Simulation summary

When the (110) surface of MnNi2Al (Fm-3m) (6.1 Å film) is calculated with PBEsol, the D(E) averaged from about 0.2 eV below to about 0.2 eV above EF is 0.620 states/eV per atom, the electron spin polarization in an energy window around EF is -22.56 % and the maximum local spin moment is 3.438 μ_B. When the (110) surface of WMoSi4 (Cmme) (3.9 Å film) is calculated with WC, the D(E) averaged from about 0.2 eV below to about 0.2 eV above EF is 0.519 states/eV per atom. We ran PBEsol on D023 ZrAl3 and found that its D(E) averaged from about 0.2 eV below to about 0.2 eV above EF is 0.275 states/eV per atom. When the Pt (110) surface (7.0 Å thick film) is calculated with LDA, the D(E) averaged from about 0.2 eV below to about 0.2 eV above EF is 1.957 states/eV per atom. We ran PBEsol on the (100) surface of ZrLi (P4/nmm) (4.5 Å film) and found that its D(E) averaged from about 0.2 eV below to about 0.2 eV above EF is 1.084 states/eV per atom. We ran PBEsol on a (100)-oriented slab of intermetallic AgCuIn4 (thickness of about 10 Å, with substitution of the outermost In by Sn) and found that its D(E) averaged from about 0.2 eV below to about 0.2 eV above EF is 0.486 states/eV per atom. When the MoPt2-type VPt2 (001) surface (Immm) (16.9 Å thick film) is calculated with PBEsol, the D(E) averaged from about 0.2 eV below to about 0.2 eV above EF is 1.046 states/eV per atom. When Heusler Co2MnSi (Fm-3m) is calculated with PBEsol, the D(E) averaged from about 0.2 eV below to about 0.2 eV above EF is 0.302 states/eV per atom, the avg. Fermi velocity vF is 5.134 10⁵ m/s, the electron spin polarization in an energy window around EF is 97.99 % and the maximum local spin moment is 2.830 μ_B. As measured, Co2MnSi (Fm-3m) has an ordered moment of 3.57 μB (Heusler, for Mn). We ran r2SCAN+SOC on the (11-20) surface of TaPbS2 (P63/mmc) (6.8 Å film) (remark: doubtful) and found that its D(E) averaged from about 0.2 eV below to about 0.2 eV above EF is 0.281 states/eV per atom. We ran PBE on a sheet of HfNbSe4 (P2/m) (1 layer) and found that its D(E) averaged from about 0.2 eV below to about 0.2 eV above EF is 0.432 states/eV per atom. When the (100) surface plane of hafnium niobium nitride (HfNb3N4) (Imm2) (6.0 Å thick film) is calculated with PBE, the D(E) averaged from about 0.2 eV below to about 0.2 eV above EF is 0.585 states/eV per atom. We ran LDA on the (10-10) surface plane of manganese zinc selenide (MnZnSe2) (P-3m1) (9.8 Å thick film) and found that its D(E) averaged from about 0.2 eV below to about 0.2 eV above EF is 0.221 states/eV per atom, its electron spin polarization in an energy window around EF is -9.34 % and its maximum local spin moment is 4.536 μ_B. We ran PBEsol on the B2 CoFe (110) surface (6.0 Å thick film) and found that its D(E) averaged from about 0.2 eV below to about 0.2 eV above EF is 0.829 states/eV per atom, its electron spin polarization in an energy window around EF is -55.05 % and its maximum local spin moment is 2.806 μ_B. When the anti-CdI2-type Ag2O (11-20) surface (7.7 Å thick film) is calculated with LDA, the D(E) averaged from about 0.2 eV below to about 0.2 eV above EF is 0.834 states/eV per atom. When the intermetallic AgAl (001) surface (I4_1/amd) (12.5 Å thick film) is calculated with WC (remark: doubtful), the D(E) averaged from about 0.2 eV below to about 0.2 eV above EF is 0.454 states/eV per atom. We ran PBEsol on WC-type VN (P-6m2) (remark: doubtful) and found that its D(E) averaged from about 0.2 eV below to about 0.2 eV above EF is 0.153 states/eV per atom.